We ran PBEsol on HSE06 geometries on an Ir-for-Zr substitution in monoclinic zirconia (charge -2, spin 1/2, about C1 symmetry, nucleus: Zr with 7 O at 2.03 to 2.29 Å, 3.81 Å from the atom with the most spin) (remark: hardly checked against measurements for such a metal; this charge is never the stable one; the isotropic part lacks core polarization) and found that its Zr-91 spin-dipolar hyperfine constant A_dip (A∥ = A_iso + 2A_dip) is -0.67 MHz.